First-principles data

DFT-r2SCAN gives SrRuO3 (P21/m) a specific heat cv at 298 K of 0.414 J/(g K).

r²SCAN+rVV10 predicts that Sr6P3N (R-3) has a specific heat cv at 298 K of 0.371 J/(g K).

DFT-r2SCAN gives GaMg2AgS4 (I-42m) a specific heat cv at 298 K of 0.502 J/(g K).

r²SCAN+rVV10 predicts that RbDyS2 (R-3m) has a specific heat cv at 298 K of 0.301 J/(g K).

r²SCAN+rVV10 predicts that AlBS3 (Cmc21) has a specific heat cv at 298 K of 0.724 J/(g K).

DFT-r2SCAN gives LaY3V4O16 (C222) a specific heat cv at 298 K of 0.514 J/(g K).

r²SCAN+rVV10 predicts that ZnHgSe2 (Pmn21) has a specific heat cv at 298 K of 0.226 J/(g K).

r²SCAN+U gives CsMnF4 (P4/n) a specific heat cv at 298 K of 0.491 J/(g K).

DFT-r2SCAN gives RbErSeO3Cl2 (P21/c) a specific heat cv at 298 K of 0.375 J/(g K).

DFT-r2SCAN predicts that langasite-type Ba3Zn3TeO14P2 has a specific heat cv at 298 K of 0.412 J/(g K).

r²SCAN+rVV10 predicts that AlGaAg2Se4 (I-4) has a specific heat cv at 298 K of 0.298 J/(g K).

r²SCAN+rVV10 gives InPSe2S2 (P1) a specific heat cv at 298 K of 0.362 J/(g K).

r²SCAN+U predicts that tetragonal spinel manganese orthotitanate has a specific heat cv at 298 K of 0.622 J/(g K).

r²SCAN+U gives elpasolite CrNaRb2F6 a specific heat cv at 298 K of 0.605 J/(g K).

r²SCAN+rVV10 gives LiOH (P4/nmm) a specific heat cv at 298 K of 1.98 J/(g K).

DFT-r2SCAN gives GaCuTeS (Cc) a specific heat cv at 298 K of 0.318 J/(g K).